| Crystal | Theory | Change in zero-point energy upon adsorption [eV] | sum of net atomic Bader charges over the adsorbate [e] | Work function shift on adsorption at 1 adsorbate per 1.47 nm² [eV] | Largest harmonic frequency of the adsorbed species [cm-1] |
|---|---|---|---|---|---|
| AlBr2I on aluminum-terminated D0₂₃-structured ZrAl3(110) | rev-vdW-DF2 | 0 | -1.26 | 0.28 | 322 |